Calculated properties

At the r2SCAN meta-GGA level, KLiPuS3 (Cmcm) shows a quadrupole coupling size (Li) of 0.052 MHz and a highest NQR line (Li) of 0.029 MHz.
At the r²SCAN+rVV10 level, orthorhombic K₂Ag₂ZrSe₄ (C222) shows a quadrupole coupling size (Zr) of 1.67 MHz, a highest NQR line (Zr) of 0.455 MHz, a field gradient Vzz (Se) of 11.4 ×10²¹ V/m² and a field gradient's asymmetry (Se) of 0.71.
At the r2SCAN meta-GGA level, tetragonal NaLiBaGeS₄ (I4̄) shows a quadrupole coupling size (S) of 23.7 MHz and a highest NQR line (S) of 11.9 MHz.
According to r²SCAN+rVV10, triclinic (C₄H₈N₁₀)Cl₂·2H₂O (P1̄) has a quadrupole coupling size (Cl) of 3.31 MHz and a highest NQR line (Cl) of 1.85 MHz.
At the r²SCAN+U level, trigonal ZnNiMnF₆ (P3̄1c) shows a quadrupole coupling size (Ni) of 0.275 MHz, a highest NQR line (Ni) of 0.138 MHz, a field gradient Vzz (Mn) of 0.183 ×10²¹ V/m², a field gradient's asymmetry (Mn) of 0.00, a quadrupole coupling size (Mn) of 1.46 MHz and a highest NQR line (Mn) of 0.439 MHz.
At the r²SCAN+rVV10 level, rhombohedral CrZr₃Te₈ (R3̄m) shows a quadrupole coupling size (Zr) of 17.3 MHz and a highest NQR line (Zr) of 5.16 MHz.
At the r²SCAN+rVV10 level, triclinic C₁₂H₁₀Cl₂N₂O₆ (P1̄) shows a quadrupole coupling size (Cl) of 70.5 MHz and a highest NQR line (Cl) of 35.5 MHz.
At the r²SCAN+rVV10 level, orthorhombic ZrGeTeSe₃ (Cmc2₁) shows a quadrupole coupling size (Ge) of 60.2 MHz, a highest NQR line (Ge) of 10.0 MHz, a field gradient Vzz (Te) of 64.0 ×10²¹ V/m² and a field gradient's asymmetry (Te) of 0.02.
According to r²SCAN+rVV10, CsK2CdCl5 (Immm) has a quadrupole coupling size (K) of 1.85 MHz, a highest NQR line (K) of 0.937 MHz, a field gradient Vzz (Cd) of -1.09 ×10²¹ V/m² and a field gradient's asymmetry (Cd) of 0.83.
At the r2SCAN meta-GGA level, tetragonal Ba₂SrZr₂O₇ (I4/mmm) shows a quadrupole coupling size (Sr) of 4.45 MHz, a highest NQR line (Sr) of 0.742 MHz, a field gradient Vzz (Zr) of -1.32 ×10²¹ V/m², a field gradient's asymmetry (Zr) of 0.00, a quadrupole coupling size (Zr) of 5.61 MHz and a highest NQR line (Zr) of 1.68 MHz.
According to r²SCAN+U, ZnMnTi(PO4)3 (Cc) has a quadrupole coupling size (Mn) of 61.3 MHz, a highest NQR line (Mn) of 18.0 MHz, a field gradient Vzz (Ti) of -1.20 ×10²¹ V/m², a field gradient's asymmetry (Ti) of 0.53, a quadrupole coupling size (Ti) of 7.14 MHz and a highest NQR line (Ti) of 1.49 MHz.
At the r²SCAN+rVV10 level, hexagonal LiBaSb (P6₃/mmc) shows a quadrupole coupling size (Ba) of 12.8 MHz, a highest NQR line (Ba) of 6.40 MHz, a field gradient Vzz (Sb) of 1.16 ×10²¹ V/m², a field gradient's asymmetry (Sb) of 0.00, a quadrupole coupling size (Sb) of 15.2 MHz and a highest NQR line (Sb) of 4.57 MHz.
At the r2SCAN meta-GGA level, FeB-type HfB shows a quadrupole coupling size (B) of 0.391 MHz and a highest NQR line (B) of 0.196 MHz.
At the r²SCAN+U level, CuZnRuO4 (Imma) shows a quadrupole coupling size (Zn) of 4.77 MHz, a highest NQR line (Zn) of 1.41 MHz, a field gradient Vzz (Ru) of 13.2 ×10²¹ V/m², a field gradient's asymmetry (Ru) of 0.66, a quadrupole coupling size (Ru) of 146 MHz and a highest NQR line (Ru) of 40.9 MHz.
At the r2SCAN meta-GGA level, orthorhombic SrLaGa₃ (Cmcm) shows a quadrupole coupling size (La) of 11.1 MHz and a highest NQR line (La) of 2.31 MHz.
At the r2SCAN meta-GGA level, monoclinic BaSrHfZrO₆ (P2₁) shows a quadrupole coupling size (Sr) of 24.7 MHz, a highest NQR line (Sr) of 4.12 MHz, a field gradient Vzz (Hf) of -1.78 ×10²¹ V/m², a field gradient's asymmetry (Hf) of 0.79, a quadrupole coupling size (Hf) of 145 MHz and a highest NQR line (Hf) of 29.1 MHz.
According to r2SCAN meta-GGA, rhombohedral Ba₂Pt₆AsP (R3̄m) has a quadrupole coupling size (As) of 10.1 MHz, a highest NQR line (As) of 5.07 MHz, a field gradient Vzz (P) of 0.12 ×10²¹ V/m² and a field gradient's asymmetry (P) of 0.00.
At the r2SCAN meta-GGA level, monoclinic Cr₂Ni₆Ru (C2/m) shows a quadrupole coupling size (Ru) of 56.6 MHz and a highest NQR line (Ru) of 16.6 MHz.
According to r²SCAN+rVV10, KSmGeSe4 (P21) has a quadrupole coupling size (Ge) of 10.2 MHz and a highest NQR line (Ge) of 1.60 MHz.
According to r²SCAN+rVV10, C14H20CaO2 (Fdd2) has a quadrupole coupling size (O) of 11.7 MHz and a highest NQR line (O) of 3.19 MHz.
At the r²SCAN+rVV10 level, monoclinic Mn₂TaSe₆ (C2/m) shows a quadrupole coupling size (Ta) of 1190 MHz and a highest NQR line (Ta) of 251 MHz.
According to r2SCAN meta-GGA, monoclinic ZnGe(PO₄)₂ (C2/m) has a quadrupole coupling size (Ge) of 28.6 MHz, a highest NQR line (Ge) of 4.74 MHz, a field gradient Vzz (P) of -2.69 ×10²¹ V/m² and a field gradient's asymmetry (P) of 0.11.
At the r2SCAN meta-GGA level, tetragonal La₂Cu₃Zn₄Ga (P4̄m2) shows a quadrupole coupling size (Ga) of 23.4 MHz and a highest NQR line (Ga) of 11.7 MHz.
According to r²SCAN+rVV10, hexagonal BaSrCu₂ (P6̄m2) has a quadrupole coupling size (Sr) of 4.32 MHz and a highest NQR line (Sr) of 0.719 MHz.
According to r²SCAN+rVV10, orthorhombic CsPtS₂ (Cmcm) has a quadrupole coupling size (S) of 6.40 MHz and a highest NQR line (S) of 3.20 MHz.
According to r²SCAN+U, monoclinic Li₃Cr₂VO₆ (C2/m) has a quadrupole coupling size (V) of 8.60 MHz and a highest NQR line (V) of 1.67 MHz.
At the r²SCAN+rVV10 level, NaTl2SrBr5 (Cmc21) shows a quadrupole coupling size (Sr) of 15.5 MHz and a highest NQR line (Sr) of 2.57 MHz.
At the r2SCAN meta-GGA level, orthorhombic LaTiS₃ (Pnma) shows a quadrupole coupling size (Ti) of 28.8 MHz and a highest NQR line (Ti) of 6.14 MHz.
According to r2SCAN meta-GGA, tetragonal HfPd₇As₂ (I4/mmm) has a quadrupole coupling size (As) of 24.2 MHz and a highest NQR line (As) of 12.1 MHz.
According to r²SCAN+rVV10, triclinic LaNCl₃ (P1̄) has a quadrupole coupling size (N) of 5.69 MHz and a highest NQR line (N) of 4.29 MHz.
At the r2SCAN meta-GGA level, tetragonal Zr₂Ag₂GeSiAs₂ (P4̄m2) shows a quadrupole coupling size (As) of 136 MHz and a highest NQR line (As) of 68.1 MHz.
According to r2SCAN meta-GGA, ZrTi2AuO (P4/mmm) has a quadrupole coupling size (Ti) of 8.15 MHz, a highest NQR line (Ti) of 1.69 MHz, a field gradient Vzz (O) of 0.42 ×10²¹ V/m², a field gradient's asymmetry (O) of 0.63, a quadrupole coupling size (O) of 0.260 MHz and a highest NQR line (O) of 0.073 MHz.